Calculated properties

At the DFT (PBEsol) level, CaAgSiGe2 (space group I4mm) shows a phonon-limited resistivity at 300 K of 27.2 μΩ cm. At the DFT (PBEsol) level, Y4Ru3Pd (space group P4/mmm) shows a phonon-limited resistivity at 300 K of 7.3 μΩ cm. At the r2SCAN meta-GGA level, RhIr3 (space group Cmmm) shows a phonon-limited resistivity at 300 K of 5.7 μΩ cm. At the DFT (PBEsol) level, CaSc3 (space group P-6m2) (remark: doubtful) shows a phonon-limited resistivity at 300 K of 134.6 μΩ cm. According to DFT (PBEsol), ZrCuGa5 (space group P4/mmm) has a phonon-limited resistivity at 300 K of 32.2 μΩ cm. At the DFT (PBEsol) level, Ir3Li (space group P4/mmm) (in the Ir3Zn lattice) shows a phonon-limited resistivity at 300 K of 10.4 μΩ cm. According to r2SCAN meta-GGA, Nb3Si2 (space group P4/mbm) has a phonon-limited resistivity at 300 K of 46.8 μΩ cm. At the r2SCAN meta-GGA level, Co4HfZrSi4 (space group Cmmm) shows a phonon-limited resistivity at 300 K of 12.5 μΩ cm. At the r2SCAN meta-GGA level, Ba3La (space group P-6m2) (in the Ba3Sr lattice) (remark: doubtful) shows a phonon-limited resistivity at 300 K of 238.0 μΩ cm. At the r2SCAN meta-GGA level, CuIrNi2Al4 (space group Pmm2) shows a phonon-limited resistivity at 300 K of 12.2 μΩ cm. According to DFT (PBEsol), Al2ScSn (space group P4/mmm) has a phonon-limited resistivity at 300 K of 12.4 μΩ cm. According to r2SCAN meta-GGA, CuAl7 (space group Fm-3m) has a phonon-limited resistivity at 300 K of 6.2 μΩ cm. At the r2SCAN meta-GGA level, RuB (space group P6_3/mmc) shows a phonon-limited resistivity at 300 K of 9.1 μΩ cm. According to r2SCAN meta-GGA, Ta2WTiC2 (space group Pm) has a phonon-limited resistivity at 300 K of 34.0 μΩ cm. At the r2SCAN meta-GGA level, Ta2Co (space group I4/mcm) shows a phonon-limited resistivity at 300 K of 48.3 μΩ cm. At the DFT (PBEsol) level, BaLaCu2Ge2 (space group P-3m1) shows a phonon-limited resistivity at 300 K of 41.2 μΩ cm. According to DFT (PBEsol), CaCoRuGe2 (space group I-4m2) has a phonon-limited resistivity at 300 K of 26.2 μΩ cm. At the DFT (PBEsol) level, Ti2AuC (space group R3m) shows a phonon-limited resistivity at 300 K of 78.6 μΩ cm. At the DFT (PBEsol) level, ZrNiGeSi (space group Pmn21) shows a phonon-limited resistivity at 300 K of 56.2 μΩ cm. According to DFT (PBEsol), Y3C (space group R-3c) (in the Y3O lattice) (remark: doubtful) has a phonon-limited resistivity at 300 K of 149.7 μΩ cm. According to DFT (PBEsol), ScAu4In (space group Cmmm) has a phonon-limited resistivity at 300 K of 14.3 μΩ cm. According to r2SCAN meta-GGA, ZrIr2Pd (space group P4/mmm) (in the ZrIr2Ni lattice) has a phonon-limited resistivity at 300 K of 8.4 μΩ cm. At the DFT (PBEsol) level, LuTiSn (space group P4/nmm) shows a phonon-limited resistivity at 300 K of 48.5 μΩ cm. According to DFT (PBEsol), Sc2SbS (space group R3m) has a phonon-limited resistivity at 300 K of 78.6 μΩ cm.